Computed values

| formula | space group | theory | volume per atom [A^3/atom] |
|---|---|---|---|
| Hg2PbSSe2 | No. 156 | GGA-PBEsol | 30.5 |